PET-OMat-S (machine-learned potential) run on trigonal YInAlN3 [P3m1, No. 156] finished: single-crystal elastic constant C44 = 86.42 GPa, Poisson's ratio (Hill) = 0.295, v_L (polycrystal) = 6.675 km/s, transverse acoustic velocity v_T in polycrystalline form = 3.599 km/s, elastic-constant Debye temperature T_D = 521.4 K
PET-OMAD-S (machine-learned potential) run on CdO [P63/mmc] finished: single-crystal elastic constant C44 = 9.31 GPa
PET-MAD-S 1.6 (machine-learned potential) run on trigonal BAl2As3 [P3m1, No. 156] finished: single-crystal elastic constant C44 = 48.24 GPa
MACE-MPA-0+D3(BJ) (machine-learned potential) run on rhombohedral InAlO3 [R-3c, No. 167] finished: single-crystal elastic constant C44 = 86.65 GPa, Poisson's ratio (Hill) = 0.365, v_L (polycrystal) = 6.481 km/s, transverse acoustic velocity v_T in polycrystalline form = 2.992 km/s, elastic-constant Debye temperature T_D = 465.2 K
DFT (PBE) run on cubic Cd3In [Pm-3m, No. 221], using the Ag3In cell parameters finished: single-crystal elastic constant C44 = 14.55 GPa, Poisson's ratio (Hill) = 0.418, v_L (polycrystal) = 3.981 km/s, transverse acoustic velocity v_T in polycrystalline form = 1.494 km/s, elastic-constant Debye temperature T_D = 189.1 K
SevenNet-l3i5 (machine-learned potential) run on hexagonal MnB2 [P6/mmm, No. 191] (remark: not the ground state) finished: single-crystal elastic constant C44 = 45.71 GPa, Poisson's ratio (Hill) = 0.372, v_L (polycrystal) = 7.241 km/s, transverse acoustic velocity v_T in polycrystalline form = 3.270 km/s, elastic-constant Debye temperature T_D = 561.0 K; vs experimental value: Debye temperature 632 K (calorimetric, low-temperature specific heat)
DFT (PBEsol) run on LiIrGa2 [Fm-3m] finished: single-crystal elastic constant C44 = 88.55 GPa, Drude ħω_p (rms average over x, y and z) = 7.392 eV, ρ_0λ averaged over transport directions = 8.149 10⁻¹⁶ Ω m², Poisson's ratio (Hill) = 0.358
MACE-MPA-0 (machine-learned potential) run on tetragonal Sr3HfMoO7 [I4mm, No. 107] finished: single-crystal elastic constant C44 = 55.66 GPa
DFT (PBE) run on cubic K [Im-3m, No. 229] finished: single-crystal elastic constant C44 = 2.69 GPa, Poisson's ratio (Hill) = 0.349; vs experimental value: C44 1.9 GPa (bcc, 298 K), Poisson's ratio 0.35 (bcc, polycrystal, derived from measured elastic moduli)
PET-OMAD-S+D3(BJ) (machine-learned potential) run on Ga2AlSb3 [P3m1] finished: single-crystal elastic constant C44 = 23.38 GPa
SevenNet-l3i5 (machine-learned potential) run on rhombohedral NaKTaNbO6 [R3, No. 146] (remark: doubtful) finished: single-crystal elastic constant C44 = 16.86 GPa, Poisson's ratio (Hill) = 0.400, v_L (polycrystal) = 5.668 km/s, transverse acoustic velocity v_T in polycrystalline form = 2.313 km/s, elastic-constant Debye temperature T_D = 330.6 K
PET-OMat-S (machine-learned potential) run on trigonal TaSi2C3 [P3m1, No. 156] finished: single-crystal elastic constant C44 = 36.48 GPa